{"formula": "Rh2BaGeP", "case": "(100) slab, about 8 Å thick, with Ru for the outermost Rh", "xc": "GAM", "work function [eV]": 3.85}